{"formula": "Zn2OS", "sg": "I-42d", "case": "(110) surface plane, Zn termination above OS, from the bulk band edges", "xc": "r²SCAN", "VBM depth below vacuum [eV]": 6.2}
{"formula": "RbTbS2", "sg": "R-3m", "case": "(10-11) surface plane, half a layer of Rb termination above S, from the bulk band edges", "xc": "HSE06", "remark": "4f levels left out", "CBM depth below vacuum [eV]": 1.7}
{"formula": "MgZnS2", "sg": "Pmc21", "case": "zinc-on-sulfur antisite (Zn_{S}), site 2a at 0 0.17 0.39, in the growth that favours it most", "xc": "r²SCAN with HSE06 band edges", "remark": "further charges may be stable", "formation energy (charge +2, Fermi level at VBM) [eV]": -1.07, "formation energy (charge +1, Fermi level at VBM) [eV]": 0.93, "formation energy (charge 0, Fermi level at VBM) [eV]": 3.49, "formation energy (charge -1, Fermi level at VBM) [eV]": 6.85, "formation energy (charge -2, Fermi level at VBM) [eV]": 10.90}
{"formula": "Ag2P3", "sg": "C2/m", "case": "oxygen at the phosphorus position (O_{P}), site 4i at 0.32 0 0.03, in the growth that favours it most", "xc": "r²SCAN with HSE06 band edges", "formation energy (charge +1, Fermi level at VBM) [eV]": 1.94, "formation energy (charge -1, Fermi level at VBM) [eV]": 3.09}
{"formula": "gallium mononitride (GaN)", "case": "beryllium–aluminum defect pair (Be_{i}–Al_{Ga})", "xc": "HSE06", "E_b for p-type limit, E_F = E_v (positive = bound) [eV]": 0.01, "E_b for E_F = E_v + E_g/2 (positive = bound) [eV]": 0.01, "E_b for n-type limit, E_F = E_c (positive = bound) [eV]": 0.01, "E_b for neutral pair from neutral constituents (positive = bound) [eV]": 0.01}
{"formula": "CaCo4(TeO3)4Cl2", "sg": "C2/c", "xc": "r²SCAN+U+rVV10", "Co spin moment magnitude (with SOC) [Bohr magnetons]": 2.57}
{"formula": "cobalt diarsenide (CoAs2)", "sg": "P21/c", "case": "selenium at the arsenic position (Se_{As}), site 4e at 0.35 0.63 0.13, in the growth that favours it most", "xc": "r²SCAN with HSE06 band edges", "formation energy (charge +1, Fermi level at VBM) [eV]": -0.11, "formation energy (charge 0, Fermi level at VBM) [eV]": 0.15}
{"formula": "Mg3ZnO4", "sg": "Pmmm", "xc": "r²SCAN with HSE06 band edges", "remark": "only lower bounds", "p-type pinning level above the valence band edge [eV]": 0.12, "n-type pinning energy below the conduction band minimum [eV]": 1.12}
{"formula": "6H-zinc monosulfide", "sg": "P63mc", "case": "phosphorus at the sulfur position (P_{S}), site 2b at 1/3 2/3 0.29", "xc": "r²SCAN with HSE06 band edges", "no. of unpaired e⁻ (charge +2)": 1, "no. of unpaired e⁻ (charge +1)": 0.00, "no. of unpaired e⁻ (charge 0)": 1, "no. of unpaired e⁻ (charge -1)": 0.00}
{"formula": "La6Co13Sn", "sg": "I4/mcm", "case": "(101) surface plane, La termination above Co and Co", "xc": "r²SCAN", "work function Φ [eV]": 3.1}
{"formula": "AgTa2F12", "sg": "P-1", "xc": "r²SCAN+rVV10", "monolayer electron affinity [eV]": 8.11, "monolayer total magnetic moment [μB per formula unit]": 1, "vertical distance between the top and bottom atoms of a layer [Å]": 7.76, "layer-to-layer distance in the crystal [Å]": 8.51, "minimum interatomic separation between neighbouring layers [Å]": 2.80}
{"formula": "disilicon dinitride oxide (Si2ON2)", "sg": "Cmc21", "case": "vanadium at the silicon position", "xc": "HSE06", "zero-phonon energy for electron capture at a centre of charge 0 [eV]": 3.34, "relaxation energy E_rel (electron capture, initial charge 0) [eV]": 0.98, "mean energy of the phonons coupled to electron capture by a center of charge 0 [meV]": 114, "lower bound on the electron–phonon coupling strength (Huang–Rhys S) for electron capture at defect charge 0": 8.6, "classical nonradiative multiphonon (NMP) barrier for electron capture in charge state 0 [eV]": 1.42, "E_em (radiative e⁻ capture, initial charge 0) [eV]": 2.36}